Calculated properties

HSE06 run on Au1 Ga4 Pd3 Sr2 [P-4m2, tetragonal], Vac(Ga)^× (site 3 of 3), 30-atom cell, chemical potentials of the pure elements (remark: doubtful: it includes the strain energy of another functional's geometry) finished: formation energy = 1.20 eV
PBEsol run on Ca3 Fe1 O1 [Pm-3m, cubic] finished: K0 = 49 GPa
LDA run on Ag2CrGaO4 [C2/m] finished: maximum site-projected spin moment = 2.601 μ_B
r2SCAN+rVV10 run on Br1 Po1 Rh1 [C2/m, monoclinic], 2D form, 2-layer stack finished: E_vac − E_CBM = 4.06 eV
PBEsol run on Hf3 O8 Sn1 [P-43m, cubic] finished: G_VRH = 61.05 GPa, isotropic Young's modulus in the Voigt–Reuss–Hill (VRH) scheme = 168.7 GPa, elastic constant C44 = 35.94 GPa, Poisson's ratio (Voigt–Reuss–Hill average) = 0.382, polycrystalline longitudinal sound velocity = 5.689 km s⁻¹, Debye temperature derived from elastic moduli = 376.4 K
r2SCAN run on Bi1 Br2 La1 O2 [P4mm, tetragonal] finished: average volume per atom = 21.7 Å3/atom
r2SCAN run on Ag5 Pt3 (110) [P4/mmm, tetragonal], d_slab = 5.9 Å finished: mean distance to the closest neighbouring atom = 2.776 angstrom, film thickness (nucleus to nucleus) = 4.134 angstrom, minimum nearest-neighbour distance = 2.645 angstrom
r2SCAN run on Ba1 Ga2 In2 (100) [I4/mmm, tetragonal], d_slab = 9.5 Å finished: DOS near EF (about ±0.2 eV) = 0.537 states/eV per atom
HSE06 run on Al6 Ta1 [I4/mmm, tetragonal] finished: DOS near EF (about ±0.2 eV) = 0.284 states/eV per atom
PBEsol run on Fe3 Mg4 Nb4 Ni4 Ru1 [P-43m, cubic] finished: E_form = -0.05 eV per atom
LDA run on Ir1 La1 Ni2 (11-20) [R3m, rhombohedral], d_slab = 6.3 Å finished: calculated bandgap energy = 0.00 eV
PBEsol+DMFT run on La1 Rh2 Zn5 [Immm, orthorhombic] finished: largest paramagnetic-state d-shell local moment at long times = 0.015 μ_B, largest instantaneous d-electron local moment = 1.026 μ_B, quasiparticle mass enhancement = 1.036
r2SCAN run on Mg1 Pd2 Zr1, slab cut parallel to the (110) plane, thickness ~9 Å, Ga replacing the outermost Mg atoms (remark: doubtful) finished: DOS near EF (about ±0.2 eV) = 0.585 states/eV per atom
HSE06 run on Pt8Sb [I4/mmm], (100) surface, 8.4 Å film finished: calculated bandgap energy = 0.00 eV
rev-vdW-DF2 run on Mg4Ga2N [I41/amd], neutral Mg vacancy (9-fold site), 28-atom cell, from the pure elements (remark: doubtful: it includes the strain energy of another functional's geometry) finished: formation energy = 1.27 eV
PBEsol+DMFT run on awaruite (Ni3Fe) finished: largest paramagnetic-state d-shell local moment at long times = 2.559 μ_B, largest instantaneous d-electron local moment = 2.772 μ_B
LDA run on MgV2Cl6 [C2/m], sheet, 1 layer (remark: not the ground state) finished: ionization potential (IP) = 4.63 eV
LDA run on MgPbF6 [R-3], (11-20) surface, 13.3 Å film finished: E_vac − E_CBM = 6.98 eV
HSE06 run on LuTaO4 [P21/c], neutral Lu vacancy, 48-atom cell finished: mean outward NN displacement Δr around the defect = 0.136 angstrom, maximum change in position of a host atom = 0.281 angstrom
HSE06 run on In1 Ru1 Zr6 (10-10) [R-3, rhombohedral], d_slab = 7.0 Å finished: DOS near EF (about ±0.2 eV) = 0.861 states/eV per atom
MACE-MPA-0 (machine-learned potential) run on Al1 In3 Sb4 [R3m, rhombohedral], Te(Sb) (site 4 of 4), 1 in every 16 substituted finished: ΔE_sub = -0.33 eV
mBEEF run on TiPdGe [P31m], Ta substituting for Ti, 1 in 9 finished: DOS near EF (about ±0.4 eV) = 0.555 states/eV per atom
r2SCAN+SOC run on C4 N1 Zr5 (010) [Immm, orthorhombic], d_slab = 7.0 Å finished: DOS near EF (about ±0.2 eV) = 0.199 states/eV per atom
r2SCAN run on Ca3 Mg1 O4 [Pmmm, orthorhombic], F(O) (site 2 of 3), 1 in every 16 substituted (remark: doubtful: the moment doesn't fit the electron count, so bands are partly filled on this k-mesh) finished: net spin magnetic moment per cell = 0.528 μ_B, maximum site-projected spin moment = 0.031 μ_B